Computed values

* lone Mo adatom on the Zr-alloyed Ta(110) surface, with Zr in 25% of top-layer sites: r²SCAN+rVV10 (remark: the slab's magnetism may be an artefact; the added element's arrangement is assumed) shortest distance to an Ta atom at the transition state of the lowest-barrier hop 2.36 Å, adatom height at the transition state of the easiest hop, relative to the clean surface's outermost atom 1.64 Å, Bader charge at the transition state of the lowest-barrier hop -0.49 e, abs(m_s) of the adatom from Hirshfeld partitioning, saddle point of the lowest-barrier hop 1.85 Bohr magnetons